Compound & Symmetry & Case & Method & Remark & Isotropic ¹³C hyperfine coupling constant [MHz] & ¹³C anisotropic hyperfine parameter b (A∥ = a + 2b) [MHz] & net spin within the atom's Voronoi cell [electrons] \\
\hline
3C-SiC & - & vacancy–vacancy complex (V_C–V_Si), 3C polytype, charge +1, spin 3/2, about C3v symmetry, nucleus: C with 4 Si at 1.88 to 1.89 Å, 2.92 Å from the atom with the most spin, mean of 3 alike & PBEsol on HSE06 geometries & a state with opposed spins is lower; not HSE06's ground state & 5.12 & 1.73 & 0.048 \\
C & Fd-3m & Al on C's site, charge +1, spin 1, about C3v symmetry, nucleus: C with 4 C at 1.53 to 1.55 Å, 2.35 Å from the atom with the most spin, mean of 9 alike & DD-PBE0 on HSE06 geometries & probably depends on the cell's size & 5.30 & 2.38 & 0.033 \\